Calculated properties

orthorhombic Hf₀.₅Zr₀.₅O₂ thin film between (111)-oriented TiN electrodes, Ti atom (bonded to 5 N at 2.05 to 2.16 Å and 1 O at 2.18 Å; bonded to the added O; 2.4 Å into the electrode from the electrode's outer plane that the polarization points towards) at O on N's site (1.2 Å into the electrode from the electrode's outer plane that the polarization points towards) in a stack by LAK ΔSCF on r2SCAN geometries (remark: atoms' shifts narrowly missed their lab check; one small model of the interface; the stack's own moments are left out) → XPS binding-energy shift of Ti 2p from the same atom's defect-free value 0.03 eV
amorphous SiO2 between TiN(001) electrodes with 1.7 more O per nm², Ti atom (bonded to 1 O at 1.92 Å and 4 N at 1.99 to 2.33 Å; 2.3 Å from the defect's centre; 0.3 Å outside the electrode's outer plane) at an N vacancy (in the electrode's outer plane) in a stack by LAK ΔSCF on r2SCAN geometries (remark: atoms' shifts narrowly missed their lab check; one small model of the interface) → XPS binding-energy shift of Ti 2p from the same atom's defect-free value -0.23 eV
ordered Hf₀.₅Zr₀.₅O₂ (Pc, no. 7), titanium–carbon complex (Ti_Hf–C_O), polar orthorhombic phase, Hf and Zr in alternate (001) planes, charge +2, on the O site with 2 Hf at 2.04 to 2.13 Å and 1 Zr at 2.17 Å, atom: Ti with 6 O at 1.95 to 2.21 Å and 1 C at 1.98 Å, part of the defect by HSE06 ΔSCF on r2SCAN geometries (remark: such values missed their lab check, which had only other elements) → Ti 2p core-level binding energy shift relative to substitutional Ti on the Hf site in charge state 0 -1.73 eV